First-principles data

PdPtSn2S8 [P-1] / SevenNet-l3i5+D3(BJ) (machine-learned potential) / volume 20.2 Å³ per atom
stishovite (SiO2) [P42/mnm] / r2SCAN / lattice constant a 4.185 Å / lattice constant c 2.669 Å [measured: a = 4.18, c = 2.65 Å (stishovite, 298 K)]